First-principles data

Crystal  Symmetry  Functional  Remark  Formation energy from the elements [eV/atom]  experiment
Ti2N2S  I4/mmm  PET-OMAD-S (machine-learned potential)  -  -1.43  -
CsRbScInO4  P2/m  r²SCAN+D3(BJ)  -  -2.31  -
calcium orthovanadate  C2/m, no. 12  DFT (r2SCAN)  -  -3.08  Ca3V2O8 (R3c): formation enthalpy -3782.5 kJ/mol, or -3.0156 eV/atom (298 K)
MgCu2SiSe4  I-42m, no. 121  hybrid DFT (HSE06)  -  -0.69  -
ordered W0.5Mo0.5C  Amm2, no. 38  PET-OMat-S (machine-learned potential)  -  -0.20  -
Ta2Mn3Si  R-3m, no. 166  r²SCAN+rVV10  -  -0.39  -
MoIrPt  I4mm, no. 107  rSCAN  doubtful: it includes the strain energy of another functional's geometry  -0.27  -
Zr6PtCu  Pm-3  DFT (r2SCAN)  -  -0.29  -
In5Al2As5Bi2  R3m, no. 160  PET-MAD-S 1.6 (machine-learned potential)  -  -0.29  -
TaAgPtNi  I-4m2, no. 119  PET-OMat-S (machine-learned potential)  -  -0.17  -
GeSi3C3Sn  Cm, no. 8  PET-OMat-S (machine-learned potential)  -  0.29  -
Li4Rh4PbSi3  I4mm, no. 107  DFT (r2SCAN)  -  -0.59  -
MgZnO2  P4/mmm  WC  doubtful: it includes the strain energy of another functional's geometry  -2.08  -
Ta2VN3  Cm, no. 8  PET-OMAD-S (machine-learned potential)  -  -1.35  -
ScMoB2  Amm2, no. 38  N12  -  -0.73  -
TiNb2CN2  Cm  DFT-PBEsol  -  -1.03  -
SiC3O8  C2, no. 5  DFT (LDA)  -  -1.67  -
Mg2Cd3ZnSe6  P-4m2, no. 115  DFT-PBEsol  -  -0.79  -
WRh3  P63/mmc, no. 194  optB88-vdW  doubtful: it includes the strain energy of another functional's geometry  -0.27  -
Ti5Pt3  P-4m2, no. 115  DFT (r2SCAN)  -  -0.88  -
SnBi2Se2Te2  R3m  rVV10  -  -0.30  -
silver indium selenide  Pmn21, no. 31  MS0  -  -0.35  AgInSe2 (I-42d): formation enthalpy -241.8 kJ/mol
LiCuIn2Te2Se2  Fmm2  DFT (r2SCAN)  -  -0.67  -
RbAg3Mg4Sb4  I4mm, no. 107  DFT-PBEsol  -  -0.15  -